{"formula": "HgZn3S4", "sg": "Pm", "case": "+2% (010) biaxial strain", "xc": "r²SCAN", "remark": "without LO-TO splitting", "highest Γ-point phonon frequency [cm⁻¹]": 329}
{"formula": "K3Cl2I", "sg": "P-6m2", "xc": "SevenNet-l3i5+D3(BJ) (machine-learned potential)", "elastic stiffness c44 [GPa]": 8.21}
{"formula": "Cu2WS2Se2", "sg": "Fmm2", "xc": "HSEsol", "calculated minimum direct energy gap [eV]": 2.079}
{"formula": "IrPt2NiSi4", "sg": "Pm", "xc": "MACE-MPA-0 (machine-learned potential)", "V/N [Å3/atom]": 14}
{"formula": "PbSi3C3Sn", "sg": "Cm", "xc": "rSCAN", "remark": "doubtful: it includes the strain energy of another functional's geometry", "formation energy [eV per atom]": 0.6}
{"formula": "cinnabar-type mercury telluride", "xc": "GGA-PBEsol", "lowest optical-branch frequency at the BZ center (negative for an imaginary mode) [cm⁻¹]": 20.60}
{"formula": "Al3PAs2", "sg": "P3m1", "case": "at 1 GPa", "xc": "PBE0", "calculated minimum direct energy gap [eV]": 3.733}
{"formula": "Cu15Al4", "sg": "P4/mmm", "case": "+1.5% (001) biaxial strain", "xc": "PET-OMat-S (machine-learned potential)", "strain energy [meV/atom]": 1.470, "mean in-plane stress σ∥ (positive = tensile) [GPa]": 1.159}
{"formula": "SiGe", "sg": "C2/m", "case": "+0.75% biaxial strain in the (100) plane", "xc": "GFN1-xTB (tight binding)", "hole effective mass (harmonic mean over directions) [mₑ]": 0.158, "strain energy [meV/atom]": 1.218, "mean in-plane stress σ∥ (positive = tensile) [GPa]": 1.114}
{"formula": "WPtSe2Te2", "sg": "P2/m", "xc": "r2SCAN+rVV10", "remark": "doubtful: it includes the strain energy of another functional's geometry", "formation energy [eV per atom]": -0.1}
{"formula": "Zr6TiGeO16", "sg": "C2", "case": "-2.4% (001) biaxial strain", "xc": "rigid-ion Morse (force field)", "strain energy [meV/atom]": 18.79, "mean in-plane stress σ∥ (positive = tensile) [GPa]": -10.86}
{"formula": "SnMoS4", "sg": "P-6m2", "case": "+2.4% (0001) biaxial strain", "xc": "vdW-DF-C09", "strain energy [meV/atom]": 15.38, "mean in-plane stress σ∥ (positive = tensile) [GPa]": 5.107}